Computed values

Task: estimate the OFR2 result for Mn1 Zn12 [Im-3].
Answer: density of states N(E) averaged over approximately EF ± 0.4 eV 0.396 states/eV per atom, spin polarization ratio near the Fermi energy -11.12 % and maximum atom-resolved spin moment 3.187 μ_B